DFT (r2SCAN) run on Pd3Sb2S2 (space group I213) finished: density of states within about 0.4 eV of the Fermi energy = 0.268 states/eV per atom
rev-vdW-DF2 run on theta-tantalum(III) nitride, Pd on the Ta site (Pd_Ta), doped with 12.5% palladium finished: density of states within about 0.4 eV of the Fermi energy = 0.284 states/eV per atom
AM05 run on ScPt6In (space group P4/mmm), Cd on the In site (Cd_In), substituted fraction x = 1/4 finished: density of states within about 0.4 eV of the Fermi energy = 0.652 states/eV per atom
SOGGA run on bcc gold finished: density of states within about 0.4 eV of the Fermi energy = 0.273 states/eV per atom
r²SCAN+SOC run on tin ditelluride (space group P63mc), Al on the Sn site (Al_Sn), substituted fraction x = 1/8 finished: density of states within about 0.4 eV of the Fermi energy = 0.414 states/eV per atom
DFT (r2SCAN) run on Ti3Al (space group I4/mmm), neutral Ti vacancy (site 1 of 2), 36-atom cell finished: density of states within about 0.4 eV of the Fermi energy = 1.049 states/eV per atom
DFT (r2SCAN) run on CrP (space group P-6m2), S substituting for P, 25% S finished: density of states within about 0.4 eV of the Fermi energy = 0.512 states/eV per atom
DFT-PBEsol run on Ta3V2C5 (space group C2/m), Ge on the C site (Ge_C) (next to 3 Ta and 3 V), substituted fraction x = 1/15 finished: density of states within about 0.4 eV of the Fermi energy = 0.380 states/eV per atom
hybrid DFT (HSE06) run on ZrNb5N6 (space group R32), neutral N-site vacancy (V_N), supercell size: 48 atoms finished: density of states within about 0.4 eV of the Fermi energy = 0.238 states/eV per atom
hybrid DFT (HSE06) run on ordered Hf0.5Zr0.5NbSn (space group I4mm), Ga on the Sn site (Ga_Sn) (next to 4 Hf, 4 Nb and 1 Zr), substituted fraction x = 1/10 finished: density of states within about 0.4 eV of the Fermi energy = 0.477 states/eV per atom
DFT (r2SCAN) run on TaPd14Cu (space group P4/mmm), Ni substituting for Pd (site 3 of 5), 1 in 28 finished: density of states within about 0.4 eV of the Fermi energy = 0.908 states/eV per atom, degree of spin polarisation around EF = -7.23 %, cell spin magnetic moment = 2.122 μ_B, highest spin magnetic moment among all atomic sites = 1.208 μ_B
r²SCAN+D3(BJ) run on TaSn2S4Se2 (space group P-3m1), Pb on the Sn site (Pb_Sn), substituted fraction x = 1/8 finished: density of states within about 0.4 eV of the Fermi energy = 0.257 states/eV per atom
DFT (r2SCAN) run on Sr2MgIn3Al4 (space group P-4m2) finished: density of states within about 0.4 eV of the Fermi energy = 0.246 states/eV per atom
hybrid DFT (HSE06) run on SrLa3Al8 (space group Cm), neutral La-site vacancy (V_La) (next to 12 Al, 1 La and 3 Sr), supercell size: 36 atoms finished: density of states within about 0.4 eV of the Fermi energy = 0.455 states/eV per atom
DFT-PBEsol run on Rh3Zn (space group I4/mmm), neutral Zn-on-Rh antisite (site 1 of 2), 32-atom cell finished: density of states within about 0.4 eV of the Fermi energy = 0.906 states/eV per atom
DFT-PBEsol run on Ta4NbMo2C7 (space group Cm), W substituting for Mo (site 1 of 2), 1 in 6 finished: density of states within about 0.4 eV of the Fermi energy = 0.384 states/eV per atom